Crystal; Case; Theory; Remark; Result
SiHOC(CH3)(CHC(CH3)(O))* → acac* + SiH* on Mo(110); acac: acetylacetonate; harmonic transition-state theory on r2SCAN+rVV10//rev-vdW-DF2; the same calculation in rev-vdW-DF2 missed its lab check on barriers; "log₁₀ of the forward rate constant kf (s⁻¹) at 200 °C 12.3; log₁₀ of the forward rate constant kf (s⁻¹) at 300 °C 12.4; log₁₀ of the forward rate constant kf (s⁻¹) at 400 °C 12.5; log10 of the backward rate constant in site⁻¹ s⁻¹ at 300 °C and unit coverages 4.5"
surface reaction CHCHCCHCHO(ads) + O(ads) → CCHCCHCHO(ads) + OH(ads) on Ru(0001); -; harmonic transition-state theory on RPBE//rev-vdW-DF2; -; "log10 of the forward rate constant in s⁻¹ at 200 °C, per site at unit coverages -1.6; log10 of the forward rate constant in s⁻¹ at 300 °C, per site at unit coverages 1.1; log10 of the forward rate constant in s⁻¹ at 400 °C, per site at unit coverages 3.0; log10 of the backward rate constant in site⁻¹ s⁻¹ at 300 °C and unit coverages 4.8"
decomposition of surface-bound CHNCH to surface-bound CHNC and hydrogen adatom on Ir(111); -; harmonic transition-state theory on r2SCAN+rVV10//rev-vdW-DF2; the same calculation in rev-vdW-DF2 missed its lab check on barriers; "log₁₀ of the forward rate constant kf (s⁻¹) at 200 °C 7.9; log₁₀ of the forward rate constant kf (s⁻¹) at 300 °C 8.8; log₁₀ of the forward rate constant kf (s⁻¹) at 400 °C 9.5; log10 of the backward rate constant in site⁻¹ s⁻¹ at 300 °C and unit coverages 7.2"